First-principles data

r2SCAN+rVV10 predicts that Al(111) (Fm$\bar{3}$m) on top of K$_2$SnCl$_6$(110) (Fm$\bar{3}$m), coincidence cell 3 (remark: this method failed a lab check: work of separation) has an interfacial work of separation of 0.670 J m⁻².
dielectric-dependent PBE0 gives BeZrO$_3$ in contact with 4H-SiC (remark: a learned potential made the glass) a theoretical band gap of the dielectric of 6.05 eV.